Ni2Ge3O8 (C2/m, #12); Boltzmann equation in r2SCAN+U (remark: without scattering by spins); κ_L,max/κ_L,min at room temperature from the r²SCAN+U phonon BTE 1.68; r2SCAN+U BTE phonon thermal conductivity κ_ph in the direction of poorest heat conduction at room temperature 13.64 W/(m·K); average lattice thermal conductivity at room temperature from the Boltzmann transport equation with r2SCAN+U 18.53 W/(m·K); r2SCAN+U direction-averaged lattice thermal conductivity κ_L for 20 nm grains at room temperature 5.08 W/(m·K)
LaMoO3 (Pnma, #62); Boltzmann equation in r2SCAN+U (remark: without scattering by spins); κ_L,max/κ_L,min at room temperature from the r²SCAN+U phonon BTE 1.07; r2SCAN+U BTE phonon thermal conductivity κ_ph in the direction of poorest heat conduction at room temperature 5.00 W/(m·K); isotropically averaged lattice contribution to the thermal conductivity at room temperature (DFT+U, r2SCAN functional) 5.21 W/(m·K)
spinel ZnCr2O4; Boltzmann equation in r2SCAN+U (remark: without scattering by spins); κ_L,max/κ_L,min at room temperature from the r²SCAN+U phonon BTE 1.00; r2SCAN+U BTE phonon thermal conductivity κ_ph in the direction of poorest heat conduction at room temperature 46.45 W/(m·K); isotropically averaged lattice contribution to the thermal conductivity at room temperature (DFT+U, r2SCAN functional) 46.4 W/(m·K)
Ba4CeMn3O12 (R-3m, #166); Boltzmann equation in r2SCAN+U (remark: without scattering by spins); κ_L,max/κ_L,min at room temperature from the r²SCAN+U phonon BTE 1.04; r2SCAN+U BTE phonon thermal conductivity κ_ph in the direction of poorest heat conduction at room temperature 2.80 W/(m·K); average lattice thermal conductivity at room temperature from the Boltzmann transport equation with r2SCAN+U 2.88 W/(m·K)
Gd2TiO5 (Pnma); Boltzmann equation in r2SCAN+U (remark: without scattering by spins); κ_L,max/κ_L,min at room temperature from the r²SCAN+U phonon BTE 1.80; r2SCAN+U BTE phonon thermal conductivity κ_ph in the direction of poorest heat conduction at room temperature 5.27 W/(m·K); isotropically averaged lattice contribution to the thermal conductivity at room temperature (DFT+U, r2SCAN functional) 6.78 W/(m·K)
Y6Cu11O24 (P-1, #2); Boltzmann equation in r2SCAN+U (remark: without scattering by spins); κ_L,max/κ_L,min at room temperature from the r²SCAN+U phonon BTE 1.38; r2SCAN+U BTE phonon thermal conductivity κ_ph in the direction of poorest heat conduction at room temperature 9.78 W/(m·K); isotropically averaged lattice contribution to the thermal conductivity at room temperature (DFT+U, r2SCAN functional) 11.65 W/(m·K)
perovskite GdMnO3; Boltzmann equation in r2SCAN+U (remark: without scattering by spins); κ_L,max/κ_L,min at room temperature from the r²SCAN+U phonon BTE 1.37; r2SCAN+U BTE phonon thermal conductivity κ_ph in the direction of poorest heat conduction at room temperature 4.95 W/(m·K); isotropically averaged lattice contribution to the thermal conductivity at room temperature (DFT+U, r2SCAN functional) 5.78 W/(m·K)
NiTaO3 (P-1, #2); Boltzmann equation in r2SCAN+U (remark: without scattering by spins); κ_L,max/κ_L,min at room temperature from the r²SCAN+U phonon BTE 1.24; r2SCAN+U BTE phonon thermal conductivity κ_ph in the direction of poorest heat conduction at room temperature 7.97 W/(m·K); average lattice thermal conductivity at room temperature from the Boltzmann transport equation with r2SCAN+U 8.98 W/(m·K)
LaBi3Ni4O12 (P1); Boltzmann equation in r2SCAN+U (remark: without scattering by spins); κ_L,max/κ_L,min at room temperature from the r²SCAN+U phonon BTE 1.30; r2SCAN+U BTE phonon thermal conductivity κ_ph in the direction of poorest heat conduction at room temperature 1.77 W/(m·K); isotropically averaged lattice contribution to the thermal conductivity at room temperature (DFT+U, r2SCAN functional) 2.00 W/(m·K)
CuMnO2 (C2/m); Boltzmann equation in r2SCAN+U (remark: without scattering by spins); κ_L,max/κ_L,min at room temperature from the r²SCAN+U phonon BTE 3.05; r2SCAN+U BTE phonon thermal conductivity κ_ph in the direction of poorest heat conduction at room temperature 10.23 W/(m·K); average lattice thermal conductivity at room temperature from the Boltzmann transport equation with r2SCAN+U 23.36 W/(m·K)
Ca2VO3 (P-3m1); Boltzmann equation in r2SCAN+U (remark: without scattering by spins); κ_L,max/κ_L,min at room temperature from the r²SCAN+U phonon BTE 1.10; r2SCAN+U BTE phonon thermal conductivity κ_ph in the direction of poorest heat conduction at room temperature 24.22 W/(m·K); average lattice thermal conductivity at room temperature from the Boltzmann transport equation with r2SCAN+U 25.90 W/(m·K); r2SCAN+U direction-averaged lattice thermal conductivity κ_L for 20 nm grains at room temperature 9.54 W/(m·K)
Cu3ZnV4O14 (P1, #1); Boltzmann equation in r2SCAN+U (remark: without scattering by spins); κ_L,max/κ_L,min at room temperature from the r²SCAN+U phonon BTE 1.91; r2SCAN+U BTE phonon thermal conductivity κ_ph in the direction of poorest heat conduction at room temperature 0.98 W/(m·K); isotropically averaged lattice contribution to the thermal conductivity at room temperature (DFT+U, r2SCAN functional) 1.56 W/(m·K)
güggenite (Cu2MgO3); Boltzmann equation in r2SCAN+U (remark: without scattering by spins); κ_L,max/κ_L,min at room temperature from the r²SCAN+U phonon BTE 1.68; r2SCAN+U BTE phonon thermal conductivity κ_ph in the direction of poorest heat conduction at room temperature 14.23 W/(m·K); isotropically averaged lattice contribution to the thermal conductivity at room temperature (DFT+U, r2SCAN functional) 18.65 W/(m·K)
Mn2TiO4 (Pnma, #62); Boltzmann equation in r2SCAN+U (remark: without scattering by spins); κ_L,max/κ_L,min at room temperature from the r²SCAN+U phonon BTE 1.98; r2SCAN+U BTE phonon thermal conductivity κ_ph in the direction of poorest heat conduction at room temperature 1.37 W/(m·K); average lattice thermal conductivity at room temperature from the Boltzmann transport equation with r2SCAN+U 2.23 W/(m·K); r2SCAN+U direction-averaged lattice thermal conductivity κ_L for 50 nm grains at room temperature 1.8 W/(m·K)
Cu5Cr2O10 (P-1, #2); Boltzmann equation in r2SCAN+U (remark: without scattering by spins); κ_L,max/κ_L,min at room temperature from the r²SCAN+U phonon BTE 1.86; r2SCAN+U BTE phonon thermal conductivity κ_ph in the direction of poorest heat conduction at room temperature 2.11 W/(m·K); average lattice thermal conductivity at room temperature from the Boltzmann transport equation with r2SCAN+U 2.77 W/(m·K); r2SCAN+U direction-averaged lattice thermal conductivity κ_L for 50 nm grains at room temperature 1.8 W/(m·K)
inverse spinel FeGa2O4 (Imma, #74); Boltzmann equation in r2SCAN+U (remark: without scattering by spins); κ_L,max/κ_L,min at room temperature from the r²SCAN+U phonon BTE 1.05; r2SCAN+U BTE phonon thermal conductivity κ_ph in the direction of poorest heat conduction at room temperature 21.11 W/(m·K); isotropically averaged lattice contribution to the thermal conductivity at room temperature (DFT+U, r2SCAN functional) 21.5 W/(m·K)
orthorhombic NaMnO2; Boltzmann equation in r2SCAN+U (remark: without scattering by spins); κ_L,max/κ_L,min at room temperature from the r²SCAN+U phonon BTE 3.88; smallest principal value of the r2SCAN+U lattice thermal conductivity tensor at room temperature 6.28 W/(m·K); average lattice thermal conductivity at room temperature from the Boltzmann transport equation with r2SCAN+U 12.37 W/(m·K)
Cu3ZnW4O16 (P1, #1); Boltzmann equation in r2SCAN+U (remark: without scattering by spins); κ_L,max/κ_L,min at room temperature from the r²SCAN+U phonon BTE 2.77; r2SCAN+U BTE phonon thermal conductivity κ_ph in the direction of poorest heat conduction at room temperature 2.12 W/(m·K); average lattice thermal conductivity at room temperature from the Boltzmann transport equation with r2SCAN+U 3.95 W/(m·K); r2SCAN+U direction-averaged lattice thermal conductivity κ_L for 50 nm grains at room temperature 2.7 W/(m·K)
CrVO4 (C2/m, #12); Boltzmann equation in r2SCAN+U (remark: without scattering by spins); κ_L,max/κ_L,min at room temperature from the r²SCAN+U phonon BTE 2.38; r2SCAN+U BTE phonon thermal conductivity κ_ph in the direction of poorest heat conduction at room temperature 5.96 W/(m·K); isotropically averaged lattice contribution to the thermal conductivity at room temperature (DFT+U, r2SCAN functional) 9.37 W/(m·K)
Mg2NiO3 (C2/m, #12); Boltzmann equation in r2SCAN+U (remark: without scattering by spins); κ_L,max/κ_L,min at room temperature from the r²SCAN+U phonon BTE 1.20; r2SCAN+U BTE phonon thermal conductivity κ_ph in the direction of poorest heat conduction at room temperature 22.61 W/(m·K); isotropically averaged lattice contribution to the thermal conductivity at room temperature (DFT+U, r2SCAN functional) 24.24 W/(m·K)
La3Mo2O10 (P1, #1); Boltzmann equation in r2SCAN+U (remark: without scattering by spins); κ_L,max/κ_L,min at room temperature from the r²SCAN+U phonon BTE 1.30; r2SCAN+U BTE phonon thermal conductivity κ_ph in the direction of poorest heat conduction at room temperature 2.04 W/(m·K); average lattice thermal conductivity at room temperature from the Boltzmann transport equation with r2SCAN+U 2.28 W/(m·K); r2SCAN+U direction-averaged lattice thermal conductivity κ_L for 50 nm grains at room temperature 1.7 W/(m·K)
HoVO3 (Pnma, #62); Boltzmann equation in r2SCAN+U (remark: without scattering by spins); κ_L,max/κ_L,min at room temperature from the r²SCAN+U phonon BTE 1.16; r2SCAN+U BTE phonon thermal conductivity κ_ph in the direction of poorest heat conduction at room temperature 6.19 W/(m·K); isotropically averaged lattice contribution to the thermal conductivity at room temperature (DFT+U, r2SCAN functional) 6.58 W/(m·K)
ZnNi4O5 (C2/m, #12); Boltzmann equation in r2SCAN+U (remark: without scattering by spins); κ_L,max/κ_L,min at room temperature from the r²SCAN+U phonon BTE 1.49; r2SCAN+U BTE phonon thermal conductivity κ_ph in the direction of poorest heat conduction at room temperature 15.24 W/(m·K); average lattice thermal conductivity at room temperature from the Boltzmann transport equation with r2SCAN+U 19.29 W/(m·K); r2SCAN+U direction-averaged lattice thermal conductivity κ_L for 20 nm grains at room temperature 6.17 W/(m·K)
V2SiO4 (Fd-3m, #227); Boltzmann equation in r2SCAN+U (remark: without scattering by spins); κ_L,max/κ_L,min at room temperature from the r²SCAN+U phonon BTE 1.00; r2SCAN+U BTE phonon thermal conductivity κ_ph in the direction of poorest heat conduction at room temperature 39.59 W/(m·K); isotropically averaged lattice contribution to the thermal conductivity at room temperature (DFT+U, r2SCAN functional) 39.59 W/(m·K)